CrP, slab model of the (100) surface, about 9 Å thick / PBEsol / work function 4.57 eV
Au4GeBi2 (010) surface in P2_1/m, 9.2 Å film / r2SCAN / computed band gap 0.00 eV
GeSi5C2 (11-20) surface in P3m1, 8.4 Å film / r2SCAN (remark: doubtful: the gap is so narrow that the bands may be crossed or inverted) / computed smallest direct gap 0.320 eV
CaMnF6 in C2/m, (010) surface, 5.7 Å film / LDA / electron affinity 5.95 eV
Sc6Al2CO in Fm-3m, Al_i⁰, 30-atom cell / r2SCAN / largest shift of a host atom 0.688 Å
Hf5ZrCo4 in P4/mmm / r2SCAN / net moment 0.38 μB per atom
AcOBr (100) surface in P4/nmm, 8.5 Å film / r2SCAN+D3(BJ)-ATM / electron affinity 1.25 eV
TiTe in Pnma / r2SCAN / density of states within about 0.2 eV of the Fermi level 0.654 states/eV per atom
Pd2NiTe6 in P-31m, V_Te⁰, 27-atom cell, from the pure elements / HSE06 (remark: doubtful: it includes the strain energy of another functional's geometry) / defect formation energy 1.07 eV
TaRhCu2 in I-4m2, Rh_Cu⁰ (site 1 of 2), 36-atom cell / r2SCAN+SOC / density of states within about 0.4 eV of the Fermi level 0.491 states/eV per atom
Zr2Pt2Ga in C2/c / r2SCAN / volume 18.0 Å³ per atom
WRu4Al3 in I4/mmm / MACE-MPA-0 (machine-learned potential) / elastic constant C44 125.9 GPa / Poisson's ratio (Hill average) 0.282 / longitudinal speed of sound in a polycrystal 6.713 km/s / transverse speed of sound in a polycrystal 3.700 km/s / elastic Debye temperature 509.4 K
Pt3Cu2 in P-3m1, Zn_Cu, 1 in 14 / vdW-DF-C09 / density of states within about 0.4 eV of the Fermi level 0.803 states/eV per atom
Sc5MnCu4 in P4/mmm / HSE06 / density of states within about 0.2 eV of the Fermi level 0.566 states/eV per atom / spin polarisation near the Fermi level -6.91 % / largest spin moment on one atom 3.926 μB
Zn3SiGe2P6 in C2 / HSE06 / transverse speed of sound in a polycrystal 3.752 km/s / elastic Debye temperature 458.4 K
NaP4N7 in C2/c, Sb_P (site 1 of 2), 1 in 16 / DSH / computed widest gap near the Fermi level 5.867 eV / computed gap between filled and empty levels 5.867 eV